First-principles data

Formula & Method & Remark & Result \\
\hline
Cmc21 SrBi2Ta2O9(110) on I-42d CuInSe2(101) & r²SCAN+rVV10 & - & separation work 0.831 J/m2; closest atomic contact across the interface 2.09 Å; interface dipole (ID) -0.825 eV \\
R-3m Sb(0001) on I4/mmm Bi2O2Se(103) & r²SCAN+rVV10 & this method failed a lab check: work of separation & separation work 0.432 J/m2 \\
P63/mmc Mg(10-11) on Pnma Ca2Si(001) & r²SCAN+rVV10 & this method failed a lab check: work of separation & separation work 1.08 J/m2 \\
TlInTe$_2$(110) covered by rhombohedral GeTe(11$\bar{2}$0) & r²SCAN+rVV10 & - & separation work 0.362 J/m2; closest atomic contact across the interface 3.05 Å; interface dipole (ID) 0.665 eV \\